r²SCAN run on CoAlAm₃S₇ (P6₃) finished: distance between the nearest aluminum and sulfur atoms = 2.22 angstrom, distance between the nearest cobalt and sulfur atoms = 2.32 angstrom, distance between the nearest americium and sulfur atoms = 2.80 angstrom
r²SCAN+U run on Ba₂FeSnO₆ (P4/mmm) finished: distance between the nearest iron and oxygen atoms = 1.92 angstrom, distance between the nearest tin and oxygen atoms = 2.03 angstrom, distance between the nearest barium and oxygen atoms = 2.79 angstrom
r²SCAN+rVV10 run on TaNb₂Se₄S₂ (Cm) finished: distance between the nearest tantalum and sulfur atoms = 2.48 angstrom, distance between the nearest niobium and selenium atoms = 2.59 angstrom
r²SCAN+rVV10 run on TlAuCl3 (C2/m) finished: distance between the nearest gold and chlorine atoms = 2.28 angstrom, distance between the nearest thallium and chlorine atoms = 3.18 angstrom
r²SCAN run on Sc₂ZrSn (P4/mmm) finished: distance between the nearest scandium and tin atoms = 3.18 angstrom, distance between the nearest scandium and zirconium atoms = 3.18 angstrom
r²SCAN run on Mg₅RhPt₄ (P4/mmm) finished: distance between the nearest magnesium and rhodium atoms = 2.67 angstrom, distance between the nearest magnesium and platinum atoms = 2.71 angstrom
r²SCAN run on Pd₂TaGa (P4/mmm) finished: distance between the nearest palladium and gallium atoms = 2.63 angstrom, distance between the nearest palladium and tantalum atoms = 2.85 angstrom
r²SCAN+U run on Ag₂CuMnO₄ (P2/m) finished: distance between the nearest manganese and oxygen atoms = 1.86 angstrom, distance between the nearest copper and oxygen atoms = 1.98 angstrom, distance between the nearest silver and oxygen atoms = 2.04 angstrom
r²SCAN run on La₂GdMg₃Ir₂Pd (Amm2) finished: distance between the nearest magnesium and palladium atoms = 2.71 angstrom, distance between the nearest magnesium and iridium atoms = 2.85 angstrom, distance between the nearest gadolinium and iridium atoms = 3.02 angstrom, distance between the nearest lanthanum and iridium atoms = 3.04 angstrom
r²SCAN run on Ca₃B₂N₄ (Pnnm) finished: distance between the nearest boron and nitrogen atoms = 1.33 angstrom, distance between the nearest calcium and nitrogen atoms = 2.32 angstrom
r²SCAN run on YTiGe₃ (P6₃/mmc) finished: closest Ge–Ge contact distance = 2.51 angstrom, distance between the nearest titanium and germanium atoms = 2.57 angstrom, distance between the nearest yttrium and germanium atoms = 3.11 angstrom
r²SCAN run on La₃Rh₂Ga₂ (Pbcm) finished: distance between the nearest rhodium and gallium atoms = 2.62 angstrom, distance between the nearest lanthanum and rhodium atoms = 2.86 angstrom, distance between the nearest lanthanum and gallium atoms = 3.12 angstrom